We ran r2SCAN + a Boltzmann size-effect model on Pd$_{2}$LuSi$_{2}$ (space group I4/mmm, tetragonal) (monocrystalline with (001) top facet, current flow in the plane of that facet and normal to [100], zero surface specularity) (remark: not checked against measurements; its bulk resistivity comes from a calculation that missed its lab check) and found that its electrical resistivity at T = 295 K for a square cross-section interconnect line with 5 nm width is 56.9 μΩ-cm, its electrical resistivity at T = 295 K for a square cross-section interconnect line with 10 nm width is 39.1 μΩ-cm and its electrical resistivity at T = 295 K for a square cross-section interconnect line with 20 nm width is 30.2 μΩ-cm.
When H interstitial in amorphous Ga$_{2}$O$_{3}$ (N = 180 atoms, sample 6) is calculated with HISS (remark: a learned potential made the glass; the activation energy is too high, to judge by measurements; the highest saddle's energy is only estimated), the migration energy for long-range transport measured from the global-minimum site, charge state +1 is 1.75 eV.